DFT results

## otherwise H-covered Si(001)-2×1, reaction SiCl4(g) → SiCl3* + Cl* (dissociative adsorption) at the two atoms of one dimer (bare Ge and bare Ge), 2.36 nm² cell
transition-state theory on rev-vdW-DF2//r²SCAN+rVV10 results
remark: r2SCAN+rVV10 missed its lab check on barriers
lg(k/s⁻¹), adsorbed state → TS, at 800 °C: 9.5
lg(k/s⁻¹), adsorbed state → TS, at 1000 °C: 9.9

## clean anatase TiO2(101) surface, N atom (in C6H18HfN3; bonded to 2 C and Hf) of the adsorbed product of the step Hf(NMe2)4 → Hf(NMe2)3* + NMe2*, surface coverage 0.86 nm⁻²
r²SCAN ΔSCF on r²SCAN+rVV10 geometries results
remark: its lab check passed, but had no case like this; the product may have lower forms
N 1s core-level binding energy (CLBE, from the surface's pre-adsorption vacuum level, aligned to one measured peak): 403.30 eV

## subsurface interstitial N under the Mo(110) surface, 1.8 N atoms/nm², most stable site up to 2.15 Å deep
rev-vdW-DF2 results
remark: this method missed its lab check on pure metals
E_abs(N) vs. NH3(g) − 3/2 H2(g) (exothermic if < 0): 0.66 eV
relative energy (on-surface nitrogen taken as zero): 1.66 eV

## diamond cubic Si in Fd-3m, diffusion of interstitial H, path: the lowest for long-range travel, charge -1
HSE06 results
remark: the same calculation in r2SCAN missed its lab check
pressure derivative of the migration barrier, dE_m/dP: -0.6 Å3
strain derivative of the migration barrier for biaxial strain in the (001) plane (tensile positive): 5 meV/%
min. dE_m/dε over orientations (uniaxial stress ∥ [110], tensile ε > 0): -28 meV/%
maximum strain derivative of the migration barrier over orientations, uniaxial stress along [110] (tensile strain positive): 33 meV/%

## RuCl3(NH2) → RuCl2(NH2) + Cl (gas phase)
CCSD(T)//ωB97X-D3(BJ) results
remark: not checked against measurements; some of this molecule's thresholds have a large triples correction
BDE(0 K): 2.68 eV

## MoSi2 in I4/mmm, slip on (013) with slip vector [100], interplanar spacing 2.00 Å at the slip plane
r2SCAN results
slip vector magnitude: 3.202 angstrom

## amorphous HfO2 film surface with an areal OH density of 6.7/nm², reaction O-H* + Ru(cymene)(chd) → O-Ru(chd)(cymene·H)* (Ru(cymene)(chd) = (1,3-cyclohexadiene)(p-cymene)ruthenium), 1.19 nm² periodic slab model
r²SCAN+rVV10 results
remark: this method missed its lab check on barriers; a lower path may exist; one patch of a glass that a learned potential made
energy barrier with respect to the adsorbed state: 1.56 eV
TS energy relative to separated reactants: 0.12 eV

## amorphous Al2O3 film surface with an areal OH density of 7.2/nm², reaction C6H13S* + H2 → HexSH + H* at a full inhibitor layer of hexanethiol (bound by HexSH + OH* → C6H13S* + H2O; 4.5 per nm²), 10 Pa gas pressure, 1.11 nm² cell
transition-state theory on rev-vdW-DF2//r²SCAN+rVV10 results
remark: r2SCAN+rVV10 missed its lab check on layers' densities and losses; an upper limit; one patch of a glass that a learned potential made; the slab has a lower form
log10 of the reactive sticking coefficient at 250 °C: -19.0

## interface between Si2N2O and Si(001), Si dangling bond (backed by three Si, a centre of the Pb family) near the interface, 0.8 Å into the Si from interface 1, total charge 0, reaction: Si• + H2 → Si-H + H
RPBE results
remark: one path at one site in one model; the released atom ends up bonded, not free; an end point may not be fully relaxed; the path dips below its start; the same calculation in HSE06 missed its lab check
energy of the initial state with respect to the neutral dangling bond plus free H2: 0.80 eV

## InP in F-43m, uniaxial tension along [100] superimposed on a constant hydrostatic pressure of 8 GPa, other stress components relaxed, stress and strain relative to the hydrostatic state
r2SCAN results
volume change at 15% tensile strain: 3.2 %
volume change at 17.5% tensile strain: 4.0 %

## SiO2 glass with six Si atoms per OH group (represented by Si36O75H6), reaction Si-OH + HF → Si-F + H2O of one molecule with one Si-OH bond, at one typical 1.61 Å bond of the attacked SiO4 unit, leaving O attached to 1 H and 1 Si, its other bond at 127° to this one
transition-state theory on r²SCAN+rVV10 results
remark: not checked against measurements; the glass is a bond-switching model; the highest of 2 saddles; no tunnelling or back reaction
pre-exponential factor including the ZPE term at 25 °C (log10 of the value in s⁻¹): 12.7
log₁₀ k (k in s⁻¹, from the reactant complex, 400 °C): 3.6
log₁₀ of the pseudo-first-order rate constant per bond in s⁻¹, in equilibrium with gas at 1 bar and 400 °C: 0.8
pre-exponential factor including the ZPE term at 400 °C (log10 of the value in s⁻¹): 12.1
log₁₀ k (k in s⁻¹, from the reactant complex, 900 °C): 7.0
log₁₀ of the pseudo-first-order rate constant per bond in s⁻¹, in equilibrium with gas at 1 bar and 900 °C: 2.8

## In-substituted wurtzite AlN (25% of all cation sites) with neighboring c-plane cation layers filled one by one, relaxed lattice, Al36In12N48 simulation cell
r²SCAN+rVV10 results
mean Bader net atomic charge on indium: 1.53 e
mean Bader net atomic charge on aluminum: 2.49 e
mean Bader net atomic charge on nitrogen: -2.25 e

## InGaZnO4 (amorphous, low density, 5.24 g/cm³), Ga atom (bonded to 4 O; 3.42 Å from the defect) at an O vacancy holding two H (charge +2; as one H on metal and a hydroxyl; the missing O was bonded to 2 Ga and 2 Zn; nearest metals Ga at 1.8 Å, Ga at 1.9 Å, Zn at 2.6 Å, Zn at 3.4 Å and Zn at 3.6 Å)
HSE06 on r²SCAN geometries results
remark: such values missed their lab check; a learned potential made the glass; includes a lasting rearrangement of the glass
gallium-71 quadrupolar coupling C_Q: -11.8 MHz

## Ru(0001)-p(2×2)-O (θ = 1/4, hcp sites), C atom (bonded to 3 H and Al; one of 2 alike) of intact adsorbed AlHMe2, surface coverage 0.99 nm⁻²
RPBE ΔSCF on r²SCAN+rVV10 geometries results
remark: not checked against measurements; partly dissociated, with a bond stretched by over 18%; at best metastable, as a reacted form is lower
core-level C 1s binding-energy shift (relative to C bonded to 3 H and Al in gaseous AlHMe2, after adding the adsorbate-free surface's work function): -1.90 eV

## wurtzite GaN in P63mc, N-N pair (N_i–N_i), charge +1, spin 1/2, about C1 symmetry, nucleus: N with 1 N at 1.39 Å and 3 Ga at 1.95 to 2.05 Å, 1.39 Å from the atom with the most spin
HSE06 results
isotropic part of the nitrogen-14 hyperfine tensor: 5.20 MHz
dipolar hyperfine coupling T of ¹⁴N (A∥ = A_iso + 2T): 3.11 MHz
CQ(¹⁴N): 4.31 MHz
nuclear quadrupole coupling asymmetry η: 0.06
integrated spin magnetization in the atom's Voronoi volume: 0.052 electrons
PAW-sphere s spin population of the atom: 0.002 electrons

## dissociation of adsorbed CH3CCH2 into adsorbed CH2CCH2 and H on Mo/N-terminated β-Mo2N(001)
rev-vdW-DF2 results
remark: not checked against measurements
ΔE of reaction with adsorbates at infinite separation: -0.42 eV

## tantalum cluster (n = 3) on a bare GaAs(110) substrate, lowest-energy motif found, surface reactions not excluded
r²SCAN+rVV10 results
remark: this method missed its lab check; may include a change of the surface itself; it reacts with the surface, and a lower structure may well be missing
binding energy per atom relative to isolated adatoms (positive = bound): 1.22 eV
E_f/atom, referenced to the bulk metal: 1.76 eV
E_bind per atom, free-atom reference (positive = stable): 6.54 eV

## amorphous SiO2 film surface with an areal OH density of 4.1/nm², bis(ethylcyclopentadienyl)ruthenium adsorbed on a full inhibitor layer of 1,2,4-triazole (bound by triazole + OH* → C2H2N3* + H2O; 3.4 per nm²), 10 Pa gas pressure, 1.45 nm² cell
transition-state theory on optB88-vdW//r²SCAN+rVV10 results
remark: not checked against measurements; one patch of a glass that a learned potential made; the slab has a lower form; with estimated vibrations
log10 of the equilibrium fractional coverage by the intact molecule at 250 °C, ignoring reactions: -5.4

## wet chemical oxidation of the Si-Ge bond in SiGe (cluster model SiH2F-GeH3) by aqueous H2O2, 3 additional explicit water molecules, 1 M etchant, stepwise oxidation
r²SCAN-D4/SMD//B3LYP-D4 results
remark: this method missed its lab check
Gibbs free energy of the reactant complex relative to the separated reactants at 25 °C: 21.1 kJ/mol
G(TS1) − ΣG(isolated reactants) at 25 °C (Si–O bond formation and 2 H transfers): 30.5 kJ/mol
ΔG of the adduct intermediate with respect to the separate reactants at 25 °C: 32.7 kJ/mol
Gibbs energy of the second transition state relative to the separated reactants (Ge-O forms, Si-Ge breaks, O-O breaks and 2 H transfers, 25 °C): 32.5 kJ/mol
relative free energy of the product complex (PC) at 25 °C, with the sum of the isolated reactants set to zero: -431.4 kJ/mol

## amorphous In-Ga-O with In:Ga = 1:1, In atom (bonded to 6 O at 2.03 to 2.41 Å), sample 1, generated by quenching, no defect introduced
LAK on r²SCAN geometries results
remark: such values missed their lab check, which had only other elements; a learned potential made the glass
quadrupole coupling constant C_Q of ¹¹⁵In: -296 MHz

## F on O's site in amorphous In-Ga-Zn oxide (In:Ga:Zn = 1:1:4), at an O site originally bonded to Ga at 1.86 Å, Zn at 2.06 Å, In at 2.09 Å, Fermi level at the conduction band minimum, against ½F2 and ½O2
HSE06 (relaxed in HSE06) results
remark: a learned potential made the glass; not checked against measurements; one site in one model; may include the glass's own relaxation; includes a lasting rearrangement of the glass
energy of formation for charge state -1: 0.91 eV

## the aqueous cleavage of the Sn-O bond of Sn(CH3)(OH)2-OSn(OH)2CH3 (a cluster model of a tin-oxo resist) by oxalic acid, 3 further explicit waters, etchant at 1 mol/L, a path on which the metal first binds the new group
r²SCAN-D4/SMD//B3LYP-D4 results
remark: this method missed its lab check; the metal has fewer neighbors than in many solids, so may react far more easily than its film; the metal may hold too few waters; ωB97M-V's barriers on metals are below measured ones; forms with a further bridge, which can be much lower, were left out
Gibbs free energy of activation ΔG‡ at 25 °C for the greatest climb from the reactants or any previously reached minimum: 31.4 kJ/mol
log10 of the reaction rate per bond in 1/s from the Eyring equation at 25 °C with 1 M etchant: 7.3

## AlN(0001) with 75% of the surface Al atoms bearing NH2 and 25% bearing NH3, methoxo(methyl)bis(methylcyclopentadienyl)hafnium adsorbed, 1.00 nm² periodic slab model
r²SCAN+rVV10 results
remark: the polar slab has an unscreened field
μ_cell(after adsorption) − μ_cell(before adsorption), positive for the positive end outward: -0.30 e Å
shift in the adsorption energy due to zero-point vibrations: 0.01 eV
harmonic adsorption entropy at 250 °C and 1 bar: -196 J/(mol K)

## 2×1 reconstruction of the clean Si(001) surface, reaction PH3(g) → PH2* + H* (dissociative adsorption; PH2 goes to the Si atom and H to the Sn atom) at the two atoms of one dimer (bare Si and bare Sn), 2.36 nm² simulation cell
transition-state theory on rev-vdW-DF2//r²SCAN+rVV10 results
remark: r2SCAN+rVV10 missed its lab check on barriers
lg(k/s⁻¹), adsorbed state → TS, at 800 °C: 7.7
lg(k/s⁻¹), adsorbed state → TS, at 1000 °C: 8.5